Simulation summary

Crystal; Space group; System; Method; Remark; Result
amorphous SiO2 with 4.1 OH per nm²; -; "reaction [C4H10O3P]* + Ru(tmm)(CO)3 → [C4H10O3P]Ru(tmm)(CO)2* + CO (Ru(tmm)(CO)3 = tricarbonyl(trimethylenemethane)ruthenium) at a full inhibitor layer of butylphosphonic acid (bound by BuPO3H2 + OH* → PC4H10O3* + H2O; 3.4 per nm²), 1.45 nm² cell"; r2SCAN+rVV10; "an unconfirmed saddle; one patch of a glass that a learned potential made; the slab has a lower form"; "Bader charge of the reacting O atom at the transition state -1.52 e; Bader charge of the reacting Ru atom at the transition state 0.88 e; Bader charge of the reacting C atom at the transition state 1.12 e"
Pca2₁ HfO2 with 6.25% Sc on cation sites and 3.12% F on anion sites; -; zero stress, single Hf30Sc2O62F2 SQS, homogeneous polarization switching via the tetragonal phase; LDA; "the same calculation in r2SCAN+rVV10 missed its lab check; real films switch at far lower fields"; "intrinsic coercive field from the maximum slope of the switching path, forward 18.8 MV/cm; backward intrinsic coercive field (maximum-slope estimate from the switching path) 17.2 MV/cm"
gaseous MoH(cyclo[CH2CHCHCHCHCHCH])(OSi(OH)(OSiH3)2)(CO)2; -; -; ωB97X-D3(BJ); -; μ 4.90 D
amorphous Ta2O5 with 4.7 OH per nm²; -; "bis(ethylcyclopentadienyl)ruthenium adsorbed on a full inhibitor layer of ethanol (bound by EtOH + OH* → C2H5O* + H2O; 4.7 per nm²), 1.27 nm² cell"; r2SCAN+rVV10; "not checked against measurements; one patch of a glass that a learned potential made; the slab has a lower form"; molecular adsorption energy, E(surface + molecule) − E(surface) − E(molecule) -0.64 eV
gas-phase reaction Ga(hfac)3 → Ga(hfac)2 + hfac; -; hfac: hexafluoroacetylacetonato; ωB97M(2)//PBE0-D3(BJ); not checked against measurements; bond dissociation energy at 298 K (as an enthalpy) 405.1 kJ/mol
substitutional Si on Ni sites at the (110) twin boundary of MnP-type NiSi; -; substituting on the most compressed Ni site, one antisite atom per 0.68 nm²; r²SCAN; not checked against measurements; E_seg vs. substitutional solute in bulk NiSi (E_seg < 0: segregation favored) -0.16 eV
CH3C(O)CHCHCHC(ads) on Ru(0001); -; -; rev-vdW-DF2; -; "Bader net charge Q_ads -1.03 e; work function change upon adsorption at one adsorbate per 1.02 nm² -0.88 eV; harmonic ν_max of the adsorbate 3041 cm-1"
gas-phase reaction SnMe3(NiPr2) → SnMe3 + NiPr2; -; -; CCSD(T)//PBE0-D3(BJ); not checked against measurements; bond dissociation energy at 298 K (as an enthalpy) 267.9 kJ/mol
reaction cyclo[C(CH3)CH2CH2CHCH]* → MeCpH* + H* on Al/Sc-terminated Al3Sc(111); -; MeCpH: 1-methylcyclopentadiene; rev-vdW-DF2; this method missed its lab check; intrinsic activation energy of the surface step, from the adsorbed reactant 0.72 eV
initially bare amorphous InGaZnO4 surface at an adsorbed HBr coverage of 1.7 nm⁻²; -; A = 1.16 nm² per surface cell; r2SCAN+rVV10; "a rebuilt layer, which a real surface needn't reach; from a provisional projection; one patch of a glass that a learned potential made"; "mean H-O ICOHP for added hydrogen bonded to 1 O -9.20 eV; ⟨ICOBI⟩(H–O), added H, CN_O = 1 0.77"
In-Ga-Zn oxide (amorphous, 4:2:3 metal atomic ratio); -; "O atom (of a hydroxyl; neighbours Zn at 2.00 Å (which has 4 O), In at 2.13 Å (6 O), In at 2.22 Å (6 O); H at 1.026 Å; 1.03 Å from the defect) at interstitial H (charge +1; as a hydroxyl; nearest metals Zn at 2.2 Å, Zn at 2.6 Å, In at 2.6 Å, In at 2.7 Å and In at 2.8 Å), 1 eV line broadening, absolute energy scale set by the measured peak of ZnO"; r2SCAN with a full core hole; "not checked against measurements; a learned potential made the glass"; peak photoabsorption cross section in the single-peaked O K-edge spectrum 1.32 Mb
c-Si; -; substitutional silver atom (AgSi), charge -1, spin 1, about C3v symmetry, nucleus: Si with 4 Si at 2.35 to 2.36 Å, 6.02 Å from the atom with the most spin, mean of 3 alike; HSE; the ground state is unsure; "spin-up minus spin-down electron count in the atom's Voronoi cell 0.020 electrons; integrated s spin density inside the atomic PAW sphere 0.002 electrons; p contribution to the site's PAW-sphere spin magnetisation 0.008 electrons; d-orbital spin population in the atom's PAW sphere 0.001 electrons"
aqueous [Fe(CN)4(H2O)2]²⁻; -; "octahedral, singlet, ligand bound by 4 C; ligand, in any protonation state: cyanide"; B3LYP-D4/C-PCM with no outer waters; a species may have a lower form; highest normal-mode frequency (harmonic) 3833 cm-1
amorphous-phase LaAlO3; -; reaction La-O + NH3 → La-NH2 + H-O of one molecule with one La-O bond, attack at La in 6-fold O coordination, breaking a typical 2.45 Å bond to O, which has 1 Al and 3 La nearest neighbors and bond angles of 99°, 112° and 121° with that bond; r2SCAN+rVV10; "not checked against measurements; a learned potential made the glass; other bonds change too; the search is unsure in glasses with a metal"; energy of the unreacted molecule adjacent to the bond vs. the isolated molecule and guest-free glass 1.72 eV
(Ca, Ti)-codoped w-AlN with Ca on 16.7% and Ti on 16.7% of cation sites; -; (0001) film, equibiaxial strain +2%, one SQS realization, cell contents Al32Ca8Ti8N48; r2SCAN+rVV10; -; "average AIM (Bader) charge of Al 2.48 e; average AIM (Bader) charge of Ca 1.44 e; average AIM (Bader) charge of Ti 2.02 e; average AIM (Bader) charge of N -2.23 e"
alpha-TeO2; -; sulfur dopant on an oxygen site (SO); DD-RSH-CAM; a further charge may be stable; "highest stable charge q 4 e; lowest stable charge state -2 e"
the gas-phase reaction WO(OiPr)4 → W(O)H(OiPr)3 + Me2CO; -; -; transition-state theory on r2SCAN-D4//PBE0-D3(BJ); not checked against measurements; "decadic logarithm of k∞ in s⁻¹ at a temperature of 200 °C -5.9; decadic logarithm of k∞ in s⁻¹ at a temperature of 300 °C -2.5; decadic logarithm of k∞ in s⁻¹ at a temperature of 400 °C -0.1"
isolated neutral Li–As atom pair; -; lowest-energy state found, zero impact parameter, as a function of c.m. collision energy; scalar-relativistic CCSD(T); not checked against measurements; "minimum interatomic separation R_min in a collision at 1000 eV 0.2749 Å; minimum interatomic separation R_min in a collision at 3000 eV 0.1635 Å"
α-GeSe; Pnma; boron dopant on a selenium site (BSe); r2SCAN+rVV10; this charge state isn't settled; "nearest-neighbor B-Ge distance (charge state -3) 2.07 Å; boron displacement from the lattice site in the -3 charge state 0.27 Å"
cubic NiSi2; Fm-3m; interstitial platinum (Pt_i); RPBE; "not checked against measurements; the real crystal may never be dilute in its defects"; "relative formation energy of Pt (most stable site = 0) under extreme Ni-rich conditions, at which a native defect forms at no energy cost 3.20 eV; relative formation energy of Pt (most stable site = 0) under extreme Si-rich conditions, at which a native defect forms at no energy cost 4.25 eV; relative formation energy of Pt (most stable site = 0) at chemical potentials midway between the two limits 3.60 eV"
F-terminated α-Al2O3(0001) (10.2 F/nm²); -; reaction Al(CH3)2* + F* + CH4(g) → Al(CH3)3* + HF(g) at a top Al atom (originally bonded to 3 F and 3 O), rebuilt surface structure, A_cell = 1.37 nm²; ωB97M-V//r2SCAN+rVV10; "not checked against measurements; a state may be metastable; the starting site has a lower form; the surface has many rebuilt forms, and lower ones may exist"; ΔE of ligand uptake 2.19 eV
amorphous In-Zn oxide (In:Zn = 5:1); -; "In atom (bonded to 4 O and 1 H; to 5 O without the defect; 2.16 Å from the defect) at an O vacancy holding one H (charge +1; as H on metal; the missing O was bonded to 3 In; nearest metals In at 2.1 Å, In at 2.3 Å, In at 2.5 Å, In at 3.1 Å and In at 3.2 Å)"; r²SCAN; "such values missed their lab check, which had only other elements; a learned potential made the glass"; "indium-115 quadrupolar coupling C_Q 445 MHz; quadrupole asymmetry parameter η 0.61"
amorphous TiO2 with 4.1 OH per nm²; -; "reaction O-H* + TiCl4 → O-TiCl3* + HCl at a full inhibitor layer of butanethiol (bound by BuSH + OH* → C4H9S* + H2O; 2.7 per nm²), less one molecule per cell,, 1.46 nm² cell"; r2SCAN+rVV10; "an unconfirmed saddle; one patch of a glass that a learned potential made"; "r‡(H–Cl) for the reacting atoms 1.40 Å; r‡(Ti–O) for the reacting atoms 1.96 Å; r‡(O–H) for the reacting atoms 1.47 Å; r‡(Ti–Cl) for the reacting atoms 3.27 Å"
amorphous-phase AlN; -; reaction Al-N + NH3 → Al-NH2 + H-N of one molecule with one Al-N bond, at one 1.86 Å bond picked for a low transition state, with the attacked Al bonded to 4 N, and the leaving N to 4 Al at angles of 86°, 107° and 162° to the bond, in the product; r2SCAN+rVV10; "a learned potential made the glass; other bonds change too; the attacked bond doesn't fully break"; "QTAIM charge of the attacked Al center 2.42 e; q_Bader(leaving N) -2.16 e; partial charge (Bader) on the molecule's N -1.68 e; transferred-H Bader charge 0.44 e"